First-principles data

MnFeCo$_2$ (space group I$\bar{4}$m2), using the MnFePt$_2$ cell parameters by WC → magnetic moment 0.66 μB/atom
CuMnSb (space group I$\bar{4}$m2), (110) plane strained biaxially by +1.5% by PBEsol → magnetic moment 0.00 μB/atom
Rb$_3$NaV$_2$O$_7$ (space group C222$_1$) by PBE+U → magnetic moment 0.00 μB/atom
TaVS$_2$Se$_2$ (space group P3m1), pressure: 1.5 GPa by PBE+D3(BJ) → magnetic moment 0.14 μB/atom
antiperovskite Co$_4$N, opposite spins on successive (111) layers by vdW-DF-cx → magnetic moment 0.00 μB/atom
Na2LiNiO3 (space group P42/mnm) by r2SCAN → magnetic moment 0.00 μB/atom
Cs$_4$Mn$_2$O$_5$ (space group Cm) by r2SCAN → magnetic moment 0.73 μB/atom
PtVSi (space group P6$_3$/mmc), (0001) plane strained biaxially by +1.5% by rSCAN → magnetic moment 0.80 μB/atom